Simulation summary

Formula  Space group  System  Method  Remark  Result
IrPt<sub>3</sub>GeSi<sub>3</sub>  No. 6  Ga at the Pt position (Ga<sub>Pt</sub>) (next to 1 Ge, 2 Ir, 2 Pt and 5 Si), 8.33% Ga doping  PBE  -  DOS within ~0.4 eV of E<sub>F</sub> 0.274 states/eV per atom
Ni6GeSi  P4/mmm  neutral Si vacancy, 32-atom cell  PBE  doubtful  DOS within ~0.4 eV of E<sub>F</sub> 0.782 states/eV per atom; spin polarization near E<sub>F</sub> -21.30 %
cubic Laves phase Mg<sub>2</sub>Pr  -  -  PBE  doubtful  DOS within ~0.4 eV of E<sub>F</sub> 2.311 states/eV per atom; spin polarization near E<sub>F</sub> 61.20 %
TaSnSe<sub>4</sub>  No. 164  neutral missing Sn atom (v<sub>Sn</sub>), 24 atoms per supercell  r2SCAN+rVV10  -  DOS within ~0.4 eV of E<sub>F</sub> 0.599 states/eV per atom
NiTeSe  No. 156  neutral missing Se atom (v<sub>Se</sub>), 27 atoms per supercell  optB88-vdW  -  DOS within ~0.4 eV of E<sub>F</sub> 0.515 states/eV per atom
MgZn2-type HfAl<sub>2</sub>  -  Zr at the Hf position (Zr<sub>Hf</sub>), sublattice concentration 1/12  r²SCAN  -  DOS within ~0.4 eV of E<sub>F</sub> 0.320 states/eV per atom
HfNbGe2O8  P422  -  AM05  -  DOS within ~0.4 eV of E<sub>F</sub> 0.202 states/eV per atom
Ti2GaAl  Cmmm  neutral Ga-on-Al antisite, 32-atom cell  r²SCAN  -  DOS within ~0.4 eV of E<sub>F</sub> 0.721 states/eV per atom
Hf<sub>2</sub>Zr<sub>6</sub>C<sub>3</sub>N<sub>5</sub>  No. 5  -  PBE  -  DOS within ~0.4 eV of E<sub>F</sub> 0.256 states/eV per atom; mixing energy relative to HfZr<sub>3</sub>N<sub>4</sub> and HfZr<sub>3</sub>C<sub>4</sub> in the I4/mmm structure -53.63 meV/atom
MnCoP  No. 62  B at the P position (B<sub>P</sub>), 25% B doping  PBE+D2  -  DOS within ~0.4 eV of E<sub>F</sub> 0.654 states/eV per atom; spin polarization near E<sub>F</sub> -3.32 %; net spin magnetic moment per cell 11.49 μ_B; highest spin magnetic moment among all atomic sites 2.564 μ_B
H-phase Ti<sub>2</sub>AlC  -  Si at the Al position (Si<sub>Al</sub>), sublattice concentration 1/8  PBE  -  DOS within ~0.4 eV of E<sub>F</sub> 0.389 states/eV per atom
Si<sub>4</sub>C<sub>3</sub>Ge  No. 215  P at the Si position (P<sub>Si</sub>), sublattice concentration 1/32  PBE  -  DOS within ~0.4 eV of E<sub>F</sub> 0.080 states/eV per atom
TiTaMo<sub>2</sub>Si<sub>8</sub>  No. 21  neutral missing Mo atom (v<sub>Mo</sub>), 24 atoms per supercell  AM05  -  DOS within ~0.4 eV of E<sub>F</sub> 0.336 states/eV per atom
AgSbSe<sub>2</sub>  No. 123  -  LAK  -  DOS within ~0.4 eV of E<sub>F</sub> 0.340 states/eV per atom
GeSi<sub>3</sub>C<sub>3</sub>Sn  No. 156  neutral Sn-on-Ge antisite defect (Sn<sub>Ge</sub>), 32 atoms per supercell  optB86b-vdW  -  DOS within ~0.4 eV of E<sub>F</sub> 0.142 states/eV per atom
Pt<sub>3</sub>NiSi<sub>4</sub>  No. 11  -  r2SCAN+rVV10  -  DOS within ~0.4 eV of E<sub>F</sub> 0.253 states/eV per atom
KFe2S3  Cmcm  -  r²SCAN  doubtful  DOS within ~0.4 eV of E<sub>F</sub> 0.580 states/eV per atom
bcc Ta  -  -  rVV10  -  DOS within ~0.4 eV of E<sub>F</sub> 1.239 states/eV per atom
TiMo<sub>3</sub>Al<sub>3</sub>  No. 146  vanadium at the Ti position, sublattice concentration 1/5  optB88-vdW  -  DOS within ~0.4 eV of E<sub>F</sub> 0.765 states/eV per atom
WRe<sub>2</sub>S<sub>6</sub>  -  sheet  LDA  doubtful  DOS within ~0.4 eV of E<sub>F</sub> 0.724 states/eV per atom
Ni<sub>3</sub>RuPt<sub>2</sub>  No. 12  Cu at the Ni position (Cu<sub>Ni</sub>) (site 1 of 2), 16.7% Cu doping  r²SCAN  -  DOS within ~0.4 eV of E<sub>F</sub> 0.894 states/eV per atom; spin polarization near E<sub>F</sub> -39.14 %; net spin magnetic moment per cell 7.673 μ_B; highest spin magnetic moment among all atomic sites 1.145 μ_B
NiAs-type PdSb  -  -  LDA  -  DOS within ~0.4 eV of E<sub>F</sub> 0.471 states/eV per atom
PdNi  C2/m  neutral Pd vacancy (next to 10 Ni and 2 Pd), 24-atom cell  revPBE  -  DOS within ~0.4 eV of E<sub>F</sub> 1.423 states/eV per atom; spin polarization near E<sub>F</sub> -61.87 %; net spin magnetic moment per cell 11.97 μ_B; highest spin magnetic moment among all atomic sites 0.834 μ_B
C15 HfNi2  Fd-3m  Ti substituting for Hf, 1 in 8  PBEsol  -  DOS within ~0.4 eV of E<sub>F</sub> 0.830 states/eV per atom
CaAu<sub>5</sub>  No. 216  neutral missing Ca atom (v<sub>Ca</sub>), 24 atoms per supercell  r²SCAN  -  DOS within ~0.4 eV of E<sub>F</sub> 0.219 states/eV per atom
HfZrAl  No. 46  -  PBE  -  DOS within ~0.4 eV of E<sub>F</sub> 0.985 states/eV per atom; polycrystalline shear modulus in the Voigt-Reuss-Hill approximation 49.90 GPa; Hill-averaged Young's modulus 129.1 GPa
cubic Nb<sub>3</sub>Sn  -  -  r²SCAN  -  DOS within ~0.4 eV of E<sub>F</sub> 1.107 states/eV per atom
HfAl  No. 123  -  LAK  -  DOS within ~0.4 eV of E<sub>F</sub> 0.627 states/eV per atom
Co<sub>9</sub>S<sub>8</sub>  No. 139  Fe at the Co position (Fe<sub>Co</sub>) (7-fold site), sublattice concentration 1/18  WC  doubtful  DOS within ~0.4 eV of E<sub>F</sub> 0.479 states/eV per atom
Heusler TiRu<sub>2</sub>Al  -  Cd at the Al position (Cd<sub>Al</sub>), sublattice concentration 1/8  LDA  doubtful  DOS within ~0.4 eV of E<sub>F</sub> 0.749 states/eV per atom
Na<sub>2</sub>CdPb  No. 216  -  PBEsol  -  DOS within ~0.4 eV of E<sub>F</sub> 0.203 states/eV per atom
In<sub>2</sub>NP  No. 160  neutral missing P atom (v<sub>P</sub>), 28 atoms per supercell  LAK  -  DOS within ~0.4 eV of E<sub>F</sub> 0.085 states/eV per atom